BLYP predicts that Ta3Fe2Au [P4/mmm, tetragonal] has a density of states within about 0.2 eV of the Fermi level of 0.931 states/eV per atom. mBEEF gives Cr3Rh13 [Amm2, orthorhombic] a density of states within about 0.4 eV of the Fermi level of 1.020 states/eV per atom, a spin polarisation near the Fermi level of 12.74 % and a largest spin moment on one atom of 2.686 μB. DFT (LDA) predicts that MgInBr3 [Pnma, orthorhombic] has a calculated smallest direct gap of 2.226 eV. MACE-MPA-0 (machine-learned potential) gives NaZrPO5 [C2/c, monoclinic] (+1.2% biaxial strain in the (001) plane) an energy relative to the unstrained cell of 1.792 meV/atom and a mean in-plane stress, positive in tension of 1.775 GPa.